- Cs2MoO2S2 (C2/c), (001) surface, 8.7 Å film: PBEsol electron affinity 3.1 eV
- TiCl2 (titanium(II) chloride) (Fmm2, #42), two-dimensional crystal, 2L: r2SCAN+D3(BJ) electron affinity 3.4 eV